TASK predicts that near-interfacial O_i defect in an a-Hf0.5Zr0.5O2/a-SiO2 stack (1.2 Å from interface 1 in a-Hf0.5Zr0.5O2, bonded to 3 Zr for q = +1 and to 3 Zr for q = -2) (remark: one site in one model; a metastable level in HSE06; includes a wider rearrangement of the stack; the defect moves or rebonds away from this site; not converged with the cell's size; the same calculation in HSE06 missed its lab check) has an E(0/-1) − E_V, with E_V of amorphous Hf0.5Zr0.5O2 of 1.09 eV.